- NbTaS in No. 129: r2SCAN interband imaginary permittivity ε″ at 0.5 eV 85, interband imaginary permittivity ε″ at 0.75 eV 56, interband imaginary permittivity ε″ at 1 eV 46, interband imaginary permittivity ε″ at 1.25 eV 36, interband imaginary permittivity ε″ at 1.5 eV 26, interband imaginary permittivity ε″ at 2 eV 17
- IrBa₂SbN in No. 123: r2SCAN+rVV10 electronic density of states N(EF) with SO coupling 0.29 per eV per atom
- SrCaIr2Si2 in P4mm: r2SCAN interband imaginary permittivity ε″ at 3 eV 7.2, interband imaginary permittivity ε″ at 5 eV 5.6
- CrV2O7 in Pa-3: r2SCAN+U magnetisation μ0M 0.16 T